DFT results

compound & space group & case & functional & remark & result \\
\hline
beta-pyrochlore CsOs$_2$O$_6$ & - & uniaxial strain ∥ [001]: +3% & SevenNet-0 (machine-learned potential) & - & strain-induced change in total energy 5.509 meV atom⁻¹; longitudinal stress in uniaxial tension (+) or compression (−) 3.939 GPa \\
ordered Hf$_{0.25}$Zr$_{0.75}$N & C2/m & uniaxial strain ∥ [100]: +2.4% & PET-OMat-S (machine-learned potential) & - & strain-induced change in total energy 6.309 meV atom⁻¹; longitudinal stress in uniaxial tension (+) or compression (−) 7.027 GPa \\
ordered Mg$_{0.5}$Zn$_{0.5}$O & Pmn2$_1$ & uniaxial strain ∥ [010]: -1% & rigid-ion Morse (force field) & - & strain-induced change in total energy 0.323 meV atom⁻¹; longitudinal stress in uniaxial tension (+) or compression (−) -0.886 GPa \\
Hg3Zn5S8 & Pm & +2% uniaxial strain along [010] & PET-OMAD-S (machine-learned potential) & - & strain-induced change in total energy 1.691 meV atom⁻¹; longitudinal stress in uniaxial tension (+) or compression (−) 1.265 GPa \\
MgPb$_2$Se$_2$Te & Imm2 & (010) plane strained biaxially by +1.5% & PBEsol & - & strain-induced change in total energy 5.202 meV atom⁻¹; avg. in-plane stress (+ = tension) 1.951 GPa \\
Bi$_2$Te$_3$ & R-3m & +2% (0001) biaxial strain, out-of-plane dimension fixed & r2SCAN+rVV10 & - & strain-induced change in total energy 7.320 meV atom⁻¹; avg. in-plane stress (+ = tension) 1.635 GPa \\
LiGaMo$_2$O$_8$ & P-1 & (010) plane strained biaxially by -3.6% & PET-MAD-S 1.6 (machine-learned potential) & - & strain-induced change in total energy 10.71 meV atom⁻¹; avg. in-plane stress (+ = tension) -3.734 GPa \\
TaSi$_3$C$_2$Ge$_2$ & Pm & uniaxial strain ∥ [100]: -0.8% & PET-OMat-S (machine-learned potential) & - & strain-induced change in total energy 0.562 meV atom⁻¹; longitudinal stress in uniaxial tension (+) or compression (−) -1.608 GPa \\
TaAs & I4$_1$md & (001) plane strained biaxially by -0.5% & PBEsol & - & strain-induced change in total energy 0.811 meV atom⁻¹; avg. in-plane stress (+ = tension) -1.580 GPa \\
chalcopyrite CuInTe$_2$ & - & (110) plane strained biaxially by +1.5% & PET-MAD-S 1.6 (machine-learned potential) & - & strain-induced change in total energy 3.778 meV atom⁻¹; avg. in-plane stress (+ = tension) 1.276 GPa \\
Hg$_2$Cd$_2$S$_3$Se & P3m1 & -1.5% (11-20) biaxial strain, out-of-plane dimension fixed & Stillinger-Weber (force field) & - & strain-induced change in total energy 5.268 meV atom⁻¹; avg. in-plane stress (+ = tension) -2.261 GPa \\
ordered Ga$_{0.5}$Al$_{0.5}$N & R3m & (11-20) plane strained biaxially by +3% & LDA & - & strain-induced change in total energy 25.82 meV atom⁻¹; avg. in-plane stress (+ = tension) 12.42 GPa \\
YSc2N3 & P-3m1 & -2% uniaxial strain along [0001] & PBEsol & - & strain-induced change in total energy 5.482 meV atom⁻¹; longitudinal stress in uniaxial tension (+) or compression (−) -7.189 GPa \\
ordered AlSb$_{0.5}$As$_{0.5}$ & R3m & (0001) plane strained biaxially by -1.6% & MS2 & doubtful: it includes the strain energy of another functional's geometry & strain-induced change in total energy -1.559 meV atom⁻¹ \\
BaSrTi$_2$O$_6$ & P4/mmm & (110) plane strained biaxially by -1% & rigid-ion Morse (force field) & - & strain-induced change in total energy 2.791 meV atom⁻¹; avg. in-plane stress (+ = tension) -3.635 GPa \\
ZrGe$_3$O$_8$ & C222 & (100) plane strained biaxially by -3% & rigid-ion Morse (force field) & - & strain-induced change in total energy 22.02 meV atom⁻¹; avg. in-plane stress (+ = tension) -10.75 GPa \\
Zr5Al2C3 & R-3m & -4.5% biaxial strain in the (0001) plane & SevenNet-l3i5 (machine-learned potential) & - & strain-induced change in total energy 63.53 meV atom⁻¹; avg. in-plane stress (+ = tension) -14.79 GPa \\
CdMgSn$_2$O$_6$ & R3 & (11-20) plane strained biaxially by -1.2% & MACE-MPA-0 (machine-learned potential) & - & strain-induced change in total energy 2.576 meV atom⁻¹; avg. in-plane stress (+ = tension) -2.801 GPa \\
layered LiCoO₂ & No. 166 & ε_[0001] = +1.5%, uniaxial & PBEsol & - & strain-induced change in total energy 0.914 meV atom⁻¹; longitudinal stress in uniaxial tension (+) or compression (−) 2.978 GPa \\
Sc5AlN6 & C2/m & -1% uniaxial strain along [100] & SevenNet-0+D3(BJ) (machine-learned potential) & - & strain-induced change in total energy 1.039 meV atom⁻¹; longitudinal stress in uniaxial tension (+) or compression (−) -3.117 GPa \\
Cu2ZnSnSe4 & I-42m & +1.5% biaxial strain in the (100) plane & PBE & - & strain-induced change in total energy 2.098 meV atom⁻¹; avg. in-plane stress (+ = tension) 0.941 GPa \\
beta-Ge$_3$N$_4$ & P6$_3$/m & (0001) plane strained biaxially by -1.2% & PBE & - & strain-induced change in total energy 4.476 meV atom⁻¹; avg. in-plane stress (+ = tension) -4.690 GPa \\
AlCl₃ & C2/m, monoclinic & biaxial ε∥ = -2%, (001) plane & PBE+D3(BJ) & - & strain-induced change in total energy 6.324 meV atom⁻¹; avg. in-plane stress (+ = tension) -2.105 GPa \\
CsCl-type MgPd & Pm-3m & uniaxial strain ∥ [001]: +2% & LAK & doubtful & strain-induced change in total energy -0.994 meV atom⁻¹ \\